compound  symmetry  system  functional  remark  result  observed
PtSrAs (11-20)  P-6m2  slab thickness = 6.4 Å  HSE  doubtful: it includes the strain energy of another functional's geometry  surface energy 1.0 J/m2  -
MgLaY  -  (100) film, about 8 Å thick  HSE  doubtful: this k-mesh is coarse for a metal  work function 3.0 eV  -
orthorhombic perovskite yttrium indium oxide  -  -  GGA-PBEsol  -  shear modulus (Hill average) 57.90 GPa; Young's modulus (Hill average) 154.7 GPa; Poisson's ratio (Hill average) 0.336  -
Ti2NbMoC4  R-3m  -  GGA-PBEsol  -  formation energy -0.7 eV/atom  -
Ga$_{6}$Au$_{3}$Sr$_{2}$  P-62m  -  r2SCAN+rVV10  doubtful: it includes the strain energy of another functional's geometry  formation energy -0.5 eV/atom  -
SrHBr$_{2}$  Pm  -  GGA-PBEsol  -  transverse speed of sound in a polycrystal 1.679 km/s; elastic Debye temperature 189.7 K  -
Ni$_{2}$YSb$_{2}$  -  (100)-oriented slab, thickness: approx. 9 Å, indexing: ordered cell, substitution: Cu for outermost Ni  GGA-PBEsol  -  mean distance to the nearest neighbour 2.574 Å; height between the outermost atoms 7.381 Å; distance from a replaced site to the nearest atom of the rest of the film 2.575 Å  -
magnesium silicide  Pnma  -  HSE  doubtful: it includes the strain energy of another functional's geometry  formation energy -0.1 eV/atom  Mg2Si (cubic, Fm-3m): formation enthalpy = -63.59 kJ/mol
CoZnSn  Ama2  -  DFT-LDA  doubtful: it includes the strain energy of another functional's geometry  formation energy 0.0 eV/atom  -
VNb$_{5}$ (110)  C2/m  slab thickness = 6.1 Å  HSE  doubtful: it includes the strain energy of another functional's geometry  surface energy 2.5 J/m2  -
PdRuO$_{4}$ (100)  Cmmm  slab thickness = 9.5 Å  r²SCAN  -  mean distance to the nearest neighbour 1.931 Å; distance between the film's outermost nuclei 8.828 Å; shortest distance between two atoms 1.809 Å  -
Bi$_{2}$FeF$_{8}$ (010)  C2/m  slab thickness = 7.3 Å  PBEsol+DMFT  -  largest lasting moment of a d shell in the paramagnet 3.922 μB; largest instantaneous moment of a d shell 3.932 μB  -
Rb$_{2}$AsOF$_{5}$  I4mm  -  HSE  -  computed band gap 5.6 eV  -
Bi$_{4}$S$_{3}$O$_{3}$  Cc  -  MACE-MPA-0 (machine-learned potential)  doubtful: the cell and its end members may not have kept one structure  energy of mixing from Bi2O3 and Bi2S3 in the P31c structure 34.71 meV/atom  -
Ru$_{2}$MoZr$_{3}$Si$_{3}$ (010)  Amm2  slab thickness = 11.8 Å  MACE-MPA-0 (machine-learned potential)  -  surface energy 2.3 J/m2  -
Bi$_{2}$GaIn$_{6}$ (100)  C2/m  slab thickness = 9.2 Å  GGA-PBEsol  -  surface energy 0.4 J/m2  -